Computed values

Ba3Cu3Zn8 in Immm | DFT (r2SCAN) | ΔH$_{f}$: -0.13 eV atom⁻¹
AcSb$_{5}$O$_{12}$ in R$\bar{3}$m | DFT (r2SCAN) | ΔH$_{f}$: -1.89 eV atom⁻¹